Simulation summary

- free-standing ZrO2 slab (parent phase: monoclinic P21/c, orientation: (111), cation layers: 6), bare, doped with 1 Ge for Zr per 49 Å² cell, dopants in the outermost cation layer: r2SCAN+rVV10 (remark: not checked against measurements; includes a lasting rearrangement of the host) solution energy (rutile GeO2 consumed, monoclinic ZrO2 formed) 0.392 eV per Ge, doping-induced change in the vacuum level difference (dopant-side surface minus opposite surface) 0.40 eV